DFT results

At the DD-r2SCANH level, zincblende MgS shows a calculated lowest direct band-gap energy E$_{dir}$ of 5.690 eV.
According to OFR2, MgPb$_{2}$SeTe$_{2}$ (space group I4/mmm) has a calculated lowest direct band-gap energy E$_{dir}$ of 1.292 eV.